Mg2SiO4 (space group Cmc21), Mn substituting for Mg (6-fold site), 1 in 12 by vdW-DF-cx → total magnetic moment per cell 5 μ_B, maximum local spin moment 4.442 μ_B